{"formula": "2×1-reconstructed Si(001) with all other surface sites terminated by H", "case": "reaction SnCl2(g) → SnCl2* (addition to dangling bonds; the Sn atom bridges the two sites) at the two atoms of one dimer (bare Si and bare Si), 2.36 nm² cell", "xc": "r²SCAN+rVV10", "change in the cell's outward dipole (with the products adsorbed, from the surface before the step) [e Å]": -0.48}
{"formula": "a-SiO2 with 2.1 OSiMe3/nm² and 2.1 OH/nm²", "case": "etch step (*O)3Si(OH) + H2O(g) → (*O)2Si(OH)2 + *OH (H2O breaking the Si-O back bond), at the Si that starts bonded to O at 1.60, O at 1.61, O at 1.62 and O at 1.65 Å, whose 1.65 Å bond breaks, 1.45 nm² cell", "xc": "r²SCAN+rVV10", "remark": "one patch of a glass that a learned potential made; one site of one small amorphous model", "Δμz per cell (surface with adsorbed products − initial surface, z pointing out of the surface) [e Å]": 0.44}